Calculated properties

[LDA] TiPdNi2Si4 in No. 6, -2% biaxial strain in the (001) plane: longest distance from Ti to its first shell of neighbours = 2.895 Å, strain normal to the (001) plane = 2.515 %
[PBE] AuScF4 in No. 166: lowest optical phonon at the zone centre (negative if imaginary) = 70.41 cm⁻¹
[PBE] MgZn3O4 in No. 6: hole mass (harmonic mean over directions) = 0.619 m_e
[PBE] ZrSnSe4, sheet, +3% biaxial strain in its plane: mean distance to the nearest neighbour = 2.742 Å, height between the outermost atoms = 3.101 Å, shortest distance from Se to its first shell of neighbours = 2.726 Å, longest distance from Se to its first shell of neighbours = 2.843 Å
[MACE-MPA-0+D3(BJ) (machine-learned potential)] RbInZr2O6 in No. 121, at 4 GPa: volume = 13.4 Å³/atom
[PBE] Sc2ZnPb in No. 123: density of states within about 0.2 eV of the Fermi level = 0.698 states/eV per atom, mean Fermi velocity = 3.157 10⁵ m/s
[CHGNet 0.3.0 (machine-learned potential)] rock-salt GaAs in Fm-3m: bulk modulus = 44 GPa [observed: GaAs (cubic, F-43m): bulk modulus = 75 GPa]
[PET-OMAD-S (machine-learned potential)] Sr6GaAs5 in No. 193: formation energy = -1.04 eV/atom